Simulation summary

compound	space group	system	functional	remark	result	measured
NbSe2F	P212121	-	SevenNet-l3i5 (machine-learned potential)	-	bulk modulus B 9 GPa	-
Al3PAs2	Cm	-	PBE	doubtful: it includes the strain energy of another functional's geometry	formation energy per atom -0.53 eV/atom	-
Al2NP	R3m	+1% uniaxial strain along [11-20], other dimensions held	PBE+D3(BJ)	-	minimum optical phonon frequency ω_min at the Γ point (imaginary modes negative) 150.2 cm^-1	-
MoSSe	-	nanosheet	PBE	doubtful	ionization potential 6.00 eV	-
SnSc2CdO6	P-6m2	at 9 GPa	r²SCAN	-	dilatation ΔV/V -5.771 %	-
wurtzite cuprous chloride	-	+1.5% biaxial strain in the (0001) plane	GFN1-xTB (tight binding)	-	energy difference ΔE with respect to the unstrained lattice 2.150 meV atom⁻¹; mean in-plane normal stress in the tension-positive convention 1.113 GPa	-
AlBNSb	P-6m2	-	PET-MAD-S 1.6+D3(BJ) (machine-learned potential)	-	C44 10.90 GPa; Poisson's ratio (Hill) 0.263	-
C	-	sheet, +2% uniaxial strain in its plane, at right angles to a shortest lattice vector, other dimensions held	PET-OMAD-S (machine-learned potential)	-	energy difference ΔE with respect to the unstrained lattice 11.01 meV atom⁻¹; uniaxial membrane stress (negative in compression) 6.633 N/m	-
ordered InSe0.75S0.25	P3m1	-	MACE-MPA-0+D3(BJ) (machine-learned potential)	-	V/N 29.6 Å³ per atom	-
hafnia	P42/nmc	-	mBJ	doubtful	harmonic average of the effective mass of holes over crystal directions 1.488 m_0	-
MnFe2	P-3m1	+0.75% biaxial strain in the (10-10) plane	PBEsol	-	magnetic moment per atom 1.74 μB per atom	-
antifluorite beryllium carbide	-	-2.25% uniaxial strain along [111], other dimensions held	r²SCAN	-	electron effective mass 0.29 m_0	-
Pd5CoFe2	P4/mmm	+1.5% biaxial strain in the (100) plane	PBEsol	-	c-axis length 3.812 Å; density ρ 10.63 g/cc; mean nearest-neighbour distance 2.632 Å; distance from cobalt to the closest atom in its first coordination shell 2.649 Å; maximum first-shell Co–neighbour separation r_max 2.718 Å; (100) out-of-plane strain -1.067 %	-
Mo2W2Nb	Fmmm	+1% biaxial strain in the (100) plane	PBEsol	-	electronic density of states near the Fermi level (within about 0.2 eV) 0.496 states/eV per atom; energy difference ΔE with respect to the unstrained lattice 4.787 meV atom⁻¹; mean in-plane normal stress in the tension-positive convention 5.020 GPa	-
Cr2Nb3N5	C2/m	+1.2% biaxial strain in the (100) plane	MACE-MPA-0 (machine-learned potential)	-	V/N 10.4 Å³ per atom	-
stannic oxide	Fd-3m	-	r²SCAN	-	calculated direct gap Eg,dir 2.603 eV	SnO2 (P42/mnm): band gap = 3.5 eV (n-type electrode)
SnCaO2S	P4/mmm	-	PBEsol	doubtful	electronic density of states near the Fermi level (within about 0.2 eV) 0.045 states/eV per atom	-
ordered Hf0.5Zr0.5O2	I41/a	-	PBE	-	V/N 11.4 Å³ per atom	-
ordered In0.75Ga0.25Se0.75S0.25	P3m1	at 2 GPa	r2SCAN+D3(BJ)	-	V/N 26.0 Å³ per atom	-
ZrTaCN	P3m1	+2.4% uniaxial strain along [1-100]	WC	-	electronic density of states near the Fermi level (within about 0.2 eV) 0.719 states/eV per atom; mean magnitude of the group velocity on the Fermi surface 2.963 10⁵ m/s	-
InPd5As	P4/mmm	+3% biaxial strain in the (001) plane, other dimensions held	PBEsol	-	electronic density of states near the Fermi level (within about 0.2 eV) 0.184 states/eV per atom; energy difference ΔE with respect to the unstrained lattice 29.99 meV atom⁻¹; mean in-plane normal stress in the tension-positive convention 9.682 GPa	-
zinc silicon nitride	P3m1	+2.4% biaxial strain in the (0001) plane	PBEsol	without LO-TO splitting	highest phonon wavenumber at q = 0 (without LO–TO splitting) 972 cm^-1	-
Na5Sb5P6H2	Cm	+3% shear strain between [100] and [010]	PBE	-	mean nearest-neighbour distance 2.475 Å; distance from sodium to the closest atom in its first coordination shell 2.395 Å; maximum first-shell Na–neighbour separation r_max 3.795 Å	-
chalcopyrite MgSiP2	I-42d	+3% biaxial strain in the (001) plane	mBJ	-	electron effective mass 0.40 m_0	-